Computed values

compound & symmetry & system & theory & remark & result & measured \\
\hline
AgAlSnSe$_{4}$ & I$\bar{4}$ & - & r²SCAN+rVV10 & - & volume 26.7 Å³ per atom & - \\
Ca$_{4}$Al$_{2}$Si$_{2}$O$_{11}$ & C2 & (31$\bar{1}$) surface plane & DFT (r2SCAN) & - & surface energy σ 1.27 J m⁻² & - \\
ScSbTe$_{3}$ & R3m & - & r²SCAN+rVV10 & - & theoretical VBM–CBM gap 0.71 eV & - \\
C16 Zr$_{2}$Fe & - & no spin & DFT (r2SCAN) & - & formation energy from the elements 0.05 eV atom⁻¹ & - \\
CuPt-ordered Ga2AsP & R3m & - & an optimally tuned hybrid (PBE-based) & - & tuned amount of Fock exchange in the short range 25.9 %; Wannier spread Ω of the orbital used for tuning 3.50 Å² & - \\
CaHf$_{4}$N$_{5}$ & I4/m & - & DFT (r2SCAN) & - & magnetization M 0.00 Bohr magnetons per atom & - \\
CaPd$_{2}$Pt$_{3}$ & P6/mmm & - & DFT (r2SCAN) & - & magnetization M 0.00 Bohr magnetons per atom & - \\
BaDy$_{2}$O$_{4}$ & Pnma & - & DFT (r2SCAN) & - & formation energy from the elements -3.61 eV atom⁻¹ & - \\
YbNi4P2 & P42/mnm & - & DFT (r2SCAN) & - & formation energy from the elements -0.82 eV atom⁻¹ & - \\
AgVF6 & C2/m & - & r²SCAN, harmonic & - & r2SCAN wavenumber of the lowest Γ-point optical phonon (negative when imaginary) -32 cm-1; r2SCAN maximum zone-center phonon frequency without the nonanalytic correction 640 cm-1; lowest cell-doubling phonon frequency (r2SCAN, negative if imaginary) -30 cm-1; r2SCAN most negative phonon frequency (0 if no imaginary modes) -32 cm-1; r²SCAN maximum phonon frequency ω$_{max}$ 722 cm-1 & - \\
LiCaAs & Pnma & - & DFT (r2SCAN) & - & bulk modulus 46 GPa & - \\
AlIr$_{2}$O$_{6}$ & P321 & (10$\bar{1}$0) surface plane & DFT (r2SCAN) & - & surface energy σ 1.85 J m⁻² & - \\
Ag$_{3}$Sb$_{4}$Te$_{8}$ & R$\bar{3}$m & - & r²SCAN+rVV10 & - & magnetization M 0.00 Bohr magnetons per atom & - \\
zinc-blende beryllium telluride & - & face: (1 0 0), rich: Te & r²SCAN+rVV10 & - & surface energy of the most stable (100) termination in the Te-rich limit 0.37 J m⁻² & - \\
AgBi$_{3}$Te$_{5}$ & P3m1 & - & r²SCAN+rVV10 & - & formation energy from the elements -0.22 eV atom⁻¹ & - \\
calcium peroxide & Pa$\bar{3}$ & - & DFT (r2SCAN) & - & formation energy from the elements -2.09 eV atom⁻¹ & CaO2 (I4/mmm): formation enthalpy = -157.5 kcal/mol \\
Hg2SnSiP4 & I-4 & - & hybrid DFT (HSE06) & - & theoretical VBM–CBM gap 1.25 eV & - \\
MoNi$_{5}$ & P$\bar{6}$2m & - & DFT (r2SCAN) & the magnetic order is undecided & maximum local magnetic moment 0.21 Bohr magnetons; saturation magnetization 0.12 T; spin polarization ratio at the Fermi energy (absolute value) 21 %; lowest energy among non-FM spin configurations, referenced to FM 1 meV per magnetic atom & - \\
La$_{2}$ZrO$_{5}$ & Pnma & - & DFT (r2SCAN) & - & mean specific surface energy of the Wulff polyhedron 0.90 J m⁻²; largest {hkl} Wulff area fraction 46 %; flatness of the equilibrium crystal shape 1.07; elongation of the Wulff polyhedron 1.09; sphericity (Wulff construction) 0.894; E$_{f}$ of a 5 nm nanoparticle -3.616 eV atom⁻¹ & - \\
MgMn$_{5}$O$_{8}$ & I$\bar{4}$m2 & - & hybrid DFT (HSE06) & - & formation energy from the elements -2.08 eV atom⁻¹ & - \\
ZnSc$_{4}$N$_{3}$ & P6$_{3}$/mmc & - & DFT (r2SCAN) & - & D$_{calc}$ 4.39 g cm⁻³; signed distance to the hull of all other phases (positive above) 68 meV per atom; cohesive energy 5.66 eV atom⁻¹; electronic DOS g(E$_{F}$) 0.38 per eV per atom & - \\
ThCu$_{2}$Ga$_{2}$ & P4/nmm & - & DFT (r2SCAN) & - & magnetization M 0.00 Bohr magnetons per atom & - \\
ordered Mg$_{0.25}$Hg$_{0.25}$Zn$_{0.5}$Se & I$\bar{4}$2m & - & DD-r²SCANH with spin-orbit coupling & - & theoretical VBM–CBM gap 2.32 eV & - \\
Ta4FeP & P4/mcc & - & DFT (r2SCAN) & the magnetic order is undecided & magnetization M 0.00 Bohr magnetons per atom & - \\